We ran r2SCAN+rVV10 on KLiUSe₃ (P2₁/m) and found that its average QTAIM charge of K is 0.83 e, its average QTAIM charge of Li is 0.87 e, its average QTAIM charge of U is 1.97 e and its average QTAIM charge of Se is -1.22 e. We ran r2SCAN on VP₄ (C2/c) and found that its average QTAIM charge of V is 1.19 e and its average QTAIM charge of P is -0.30 e. When Na₂InPuBr₈ (P2/m) is calculated with r2SCAN+U, the average QTAIM charge of Na is 0.88 e, the average QTAIM charge of In is 1.55 e, the average QTAIM charge of Pu is 1.97 e and the average QTAIM charge of Br is -0.66 e. We ran r2SCAN+U on Sr₂PbMnO₆ (P2₁/c) and found that its average QTAIM charge of Sr is 1.62 e, its average QTAIM charge of Pb is 2.13 e, its average QTAIM charge of Mn is 2.02 e and its average QTAIM charge of O is -1.23 e. When BiNiSe (Pmn2₁) is calculated with r2SCAN, the average QTAIM charge of Bi is 0.49 e, the average QTAIM charge of Ni is 0.12 e and the average QTAIM charge of Se is -0.61 e. We ran r2SCAN+U on AgV₂(PO₄)₃ (R3̄c) and found that its average QTAIM charge of Ag is 0.80 e, its average QTAIM charge of V is 2.35 e, its average QTAIM charge of P is 3.91 e and its average QTAIM charge of O is -1.44 e. We ran r2SCAN on BaPtCuGa₅ (Imm2) and found that its average QTAIM charge of Ba is 1.24 e, its average QTAIM charge of Pt is -1.40 e, its average QTAIM charge of Cu is -0.49 e and its average QTAIM charge of Ga is 0.13 e. We ran r2SCAN+U on NiTa₂O₆ (Pbcn) and found that its average QTAIM charge of Ni is 1.42 e, its average QTAIM charge of Ta is 3.00 e and its average QTAIM charge of O is -1.24 e.